{"formula": "oxygen-vacancy–hydrogen complex near the interface of an amorphous SiO2 film on amorphous InGaZnO4", "case": "6.3 Å into the amorphous InGaZnO4 from interface 2", "xc": "r2SCAN", "remark": "one site in one model; shallow levels aren't counted; the passivant doesn't stay bonded at the defect", "most stable charge state over the full EF range of the a-InGaZnO4 bandgap [e]": 3}
{"formula": "O-vacancy defect near the interface of an amorphous Al2O3 film on amorphous InGaZnO4", "case": "3.1 Å into the amorphous Al2O3 from interface 2, at a site bonded to 3 Al", "xc": "TASK", "remark": "one site in one model; shallow levels aren't counted; a lower structure may be missing", "most stable charge state over the full EF range of the a-InGaZnO4 bandgap [e]": 2}